{"formula": "CuCl adsorbed on the Al/Cu-terminated (001) surface of η2-CuAl, indexed with b < c < a", "xc": "detailed balance with unit sticking on RPBE//rev-vdW-DF2", "remark": "the same calculation in rev-vdW-DF2 missed its lab check on binding energies", "log10 of the desorption rate constant in s⁻¹ (200 °C)": -13.5, "log10 of the desorption rate constant in s⁻¹ (300 °C)": -8.4, "log10 of the desorption rate constant in s⁻¹ (400 °C)": -4.8}
{"formula": "α-quartz SiO2", "sg": "P3221", "case": "O-P pair (O_i–P_Si), net spin moment: 1 μB for charge 0, 0 μB for charge -1, metastable defect configuration for charge -1", "xc": "HSE", "remark": "such values missed their lab check", "relaxation energy (charge 0, from the geometry of charge -1) [eV]": 1.59, "Huang Rhys factor (charge 0, from the geometry of charge -1)": 40, "effective phonon energy (charge 0, along the 0/-1 configuration coordinate) [meV]": 34, "relaxation energy (charge -1, from the geometry of charge 0) [eV]": 1.70, "Huang Rhys factor (charge -1, from the geometry of charge 0)": 41, "effective phonon energy (charge -1, along the 0/-1 configuration coordinate) [meV]": 36}
{"formula": "NH2NH on MeCp-covered Rh(211) (MeCp coverage 1.7 nm⁻²)", "case": "supercell area of 1.78 nm²", "xc": "rev-vdW-DF2", "remark": "this method missed its lab check on clean surfaces; the layer has a lower arrangement that the search missed", "formation energy (against NH3(g) and H2(g)) [eV]": 0.55}
{"formula": "amorphous In-Zn oxide (In:Zn = 1:1)", "case": "Zn atom (bonded to 4 O; 3.26 Å from the defect) at an O vacancy holding two H (charge 0; as two H on metals; the missing O was bonded to 3 In and 1 Zn; nearest metals Zn at 1.9 Å, In at 2.1 Å, In at 2.2 Å, In at 2.8 Å and In at 3.0 Å)", "xc": "LAK on r2SCAN geometries", "remark": "such values missed their lab check; a learned potential made the glass", "quadrupole coupling C_Q of ⁶⁷Zn [MHz]": 26.9}
{"formula": "(2×2) phase of fcc-site O on Ir(111) at 1/4 ML coverage", "case": "reacted SiH3(NEt2) (split into C4H11NSi (on Ir and O), OH (with O from the slab, with no bond to the surface) and H (on Ir)), areal coverage of 0.98 per square nanometer", "xc": "r2SCAN on r2SCAN+rVV10 geometries", "remark": "other products may be lower", "work function with the adsorbate [eV]": 4.80}
{"formula": "reduced-density amorphous InGaZnO4 (ρ = 5.53 g cm⁻³)", "case": "O atom (bonded to 2 In and 1 Zn; 3.62 Å from the defect) at interstitial H (charge +1; as a hydroxyl; nearest metals Ga at 2.3 Å, Zn at 2.3 Å, Zn at 2.7 Å, Ga at 2.8 Å and In at 3.0 Å)", "xc": "LAK on r2SCAN geometries", "remark": "such values missed their lab check; a learned potential made the glass", "quadrupole coupling C_Q of ¹⁷O [MHz]": 5.39}
{"formula": "am-Ga2O3", "case": "O atom (bonded to 3 Ga; to 2 Ga without the defect; 3.14 Å from the defect) at an O vacancy (charge 0; the missing O was bonded to 3 Ga; nearest metals Ga at 1.4 Å, Ga at 1.7 Å, Ga at 2.3 Å, Ga at 3.0 Å and Ga at 3.6 Å)", "xc": "r²SCAN", "remark": "such values missed their lab check; a learned potential made the glass", "quadrupole coupling C_Q of ¹⁷O [MHz]": 4.88, "field-gradient asymmetry η": 0.84}
{"formula": "Zn-on-B substitutional defect paired with a neighbouring H adatom in unsupported monolayer h-BN", "xc": "HSE", "remark": "such values missed their lab check", "transition level above valence band (+1/0) [eV]": -0.47, "transition level relative to the vacuum level (+1/0) [eV]": -7.04, "transition level above valence band (0/-1) [eV]": 4.23, "transition level relative to the vacuum level (0/-1) [eV]": -2.34, "transition level above valence band (-1/-2) [eV]": 6.18, "transition level relative to the vacuum level (-1/-2) [eV]": -0.39}
{"formula": "monoclinic HfO2", "sg": "P21/c", "case": "Si-F pair (Si_Hf–F_O), charge 0, spin 1/2, on the O site with 3 Hf at a mean 2.08 Å, about C1 symmetry, nucleus: Si with 3 O at 1.68 to 1.72 Å, part of the defect and with the most spin", "xc": "HSE", "remark": "the isotropic part lacks core polarization", "isotropic ²⁹Si hyperfine coupling a [MHz]": -1899, "axial ²⁹Si hyperfine coupling b (A∥ = a + 2b) [MHz]": -57.2}
{"formula": "AlP", "sg": "F-43m", "case": "fully relaxed (111)[1-10] shear deformation", "xc": "r²SCAN", "shortest Al-P distance (among the unstrained crystal's neighbours, at the highest stress) [Å]": 2.34, "longest Al-P distance (among the unstrained crystal's neighbours, at the highest stress) [Å]": 2.44}
{"formula": "perovskite BaZrO3 with 1 Y_Zr and 1 Nb_Zr substitutions in 8 formula units", "case": "lowest-energy arrangement found, stress-free, space group P4/m, pseudocubic axes with a ≤ b ≤ c, single domain at 0 K, clamped strain", "xc": "GGA-PBEsol", "remark": "the same calculation in r2SCAN+rVV10 missed its lab check", "mean static permittivity": 115, "static permittivity along a": 147, "static permittivity along b": 147, "static permittivity along c": 49.4}
{"formula": "amorphous In-Ga-Zn oxide (In:Ga:Zn = 5:1:6)", "case": "In atom (bonded to 5 O; to 6 O without the defect; 2.66 Å from the defect) at an O vacancy with one H 2.1 Å away (charge -1; as H on metal; the missing O was bonded to 2 In and 2 Zn; the metals nearest to the vacant site are In at 1.4 Å, Zn at 2.2 Å, Zn at 2.6 Å, Zn at 2.7 Å and In at 2.7 Å)", "xc": "r²SCAN", "remark": "such values missed their lab check, which had only other elements; a learned potential made the glass; the structure isn't a minimum in HSE06; it may ionize in a larger cell; metals trap two of the electrons, and in HSE06 such forms are almost never as stable as charge +1; the sign means little, as η is near 1", "quadrupole coupling C_Q of ¹¹⁵In [MHz]": -212, "field-gradient asymmetry η": 0.93}